Simulation summary

| Crystal | Case | Functional | Remark | Result |
|---|---|---|---|---|
| bare TiN(100) | reaction [C4H9S]* + AlH3(NMe3) → H* + [C4H9S]AlH2(NMe3) (AlH3(NMe3) = trihydrido(trimethylamine)aluminium) at a full inhibitor layer of butanethiol (bound by BuSH → C4H9S* + ½ H2; 5.6 per nm²), 1.78 nm² cell | optB88-vdW//r2SCAN+rVV10 | not checked against measurements; other bonds change too; the reference layer relaxed to a lower form | ΔE_r for forming the adsorbed products from the non-interacting reactants 0.91 eV; reaction energy from the separated reactants to the separated products 1.01 eV |
| amorphous HfO2 with 6.7 OH/nm² | reaction [C2H3O2]* + HfCpCl3 → Cl* + [C2H3O2]Hf(C5H5)Cl2* (HfCpCl3 = trichloro(cyclopentadienyl)hafnium) at a full inhibitor layer of acetic acid (bound by AcOH + OH* → C2H3O2* + H2O; 6.7 per nm²), less one molecule per cell,, in-plane cell area 1.19 nm² | rev-vdW-DF2//r2SCAN+rVV10 | not checked against measurements; one patch of a glass that a learned potential made; other bonds change too | ΔE_r for forming the adsorbed products from the non-interacting reactants -0.04 eV |
| amorphous SiO2 with 4.1 OH per nm² | reaction O-H* + RuCpEt(CO)2 → O-RuEt(CO)2* + CpH (RuCpEt(CO)2 = dicarbonyl(cyclopentadienyl)(ethyl)ruthenium) at a full inhibitor layer of bis(dimethylamino)dimethylsilane (bound by SiMe2(NMe2)2 + H* → SiC4H12N* + C2H7N; 2.1 per nm²), 1.45 nm² cell | ωB97M-V//r2SCAN+rVV10 | not checked against measurements; one patch of a glass that a learned potential made; the separated products may be too high; the slab has a lower form | reaction energy from the separated reactants to the separated products 0.78 eV |
| Ru (0001), bare | reaction Ru(tmm)(CO)3 → C7H5O3Ru* + H* (by C-H scission; Ru(tmm)(CO)3 = tricarbonyl(trimethylenemethane)ruthenium) at a full inhibitor layer of diethyl sulfide (bound by Et2S → C2H5S* + C2H5*; 2.5 per nm²), in-plane cell area 1.57 nm² | optB88-vdW//r2SCAN+rVV10 | not checked against measurements; the inhibitors move aside, over an unknown barrier | ΔE_r for forming the adsorbed products from the non-interacting reactants -0.82 eV |